[SevenNet-l3i5 (machine-learned potential)] Sn2Si2CGe3 (Amm2), +1.5% [010] uniaxial strain (remark: doubtful: it relaxed to a cell whose proportions differ from the given one's by over 8%): mean atomic volume = 22.1 Å³/atom
[DFT (PBEsol)] GeSi3O8 (Pmmm), -1.5% [001] uniaxial strain: mean atomic volume = 8.2 Å³/atom